compound	space group	system	theory	result
intermetallic Pt8Cu3AgGa4	Immm	at 10 GPa	r²SCAN	a-axis lattice constant 5.621 Å; b lattice parameter 6.933 Å; cell length c 11.25 Å; ρ 16.20 g/cm³; average nearest-neighbor distance ⟨dNN⟩ 2.604 Å; minimum first-shell distance around Cu 2.578 Å
Ru2PtNiBa2Ge4	P-4m2	+2.25% biaxial strain in the (001) plane	r²SCAN	a-axis lattice constant 4.224 Å; cell length c 12.05 Å; ρ 7.888 g/cm³; average nearest-neighbor distance ⟨dNN⟩ 2.645 Å; minimum first-shell distance around Pt 2.467 Å; distance from platinum to the furthest atom in its first coordination sphere 2.467 Å
V4Co5Sb5 (vanadium cobalt antimonide)	I-4	-	r²SCAN	a-axis lattice constant 9.026 Å; cell length c 5.747 Å; ρ 7.853 g/cm³; average nearest-neighbor distance ⟨dNN⟩ 2.397 Å
intermetallic Hf3Ga2	P4/mbm	+2% biaxial strain in the (001) plane	r²SCAN	a-axis lattice constant 7.370 Å; cell length c 3.530 Å; ρ 11.69 g/cm³; average nearest-neighbor distance ⟨dNN⟩ 2.701 Å; minimum first-shell distance around Ga 2.557 Å; distance from gallium to the furthest atom in its first coordination sphere 2.924 Å
Y2Co5P2 (yttrium cobalt phosphide)	P4/mmm	-	PBEsol	a-axis lattice constant 3.837 Å; cell length c 8.258 Å; ρ 7.298 g/cm³; average nearest-neighbor distance ⟨dNN⟩ 2.351 Å
CdCu2SiS2Se2	Fmm2	-	PBEsol	a-axis lattice constant 7.828 Å; b lattice parameter 7.868 Å; cell length c 10.54 Å; ρ 5.008 g/cm³; average nearest-neighbor distance ⟨dNN⟩ 2.274 Å
PrSCl	P4/nmm	-	PBEsol	a-axis lattice constant 4.166 Å; cell length c 7.458 Å; ρ 5.347 g/cm³; average nearest-neighbor distance ⟨dNN⟩ 2.817 Å; minimum first-shell distance around Cl 2.891 Å; distance from chlorine to the furthest atom in its first coordination sphere 2.946 Å
Y2PdZnO6 (yttrium palladium zinc oxide)	R-3	-	HSE06	a-axis lattice constant 5.559 Å; cell length c 13.18 Å; ρ 6.293 g/cm³; average nearest-neighbor distance ⟨dNN⟩ 2.036 Å